Computed values

We ran HSE06 ΔSCF on a Si atom (bonded to 4 Si at 2.34 to 2.36 Å; 3.8 Å from the defect's centre; 6.5 Å into the Si from the other interface) at a Si vacancy (charge -1; spin moment 1 μB; 8.6 Å into the Si from the interface) in a stack of SiO2-covered Si(110) (remark: atoms' shifts narrowly missed their lab check; one small model of the interface; the mean of any spin-split line; the frozen core made Si's shifts 12% too large in test molecules) and found that its Si 2p XPS chemical shift from the mean binding energy inside the defect-free silicon is -0.45 eV.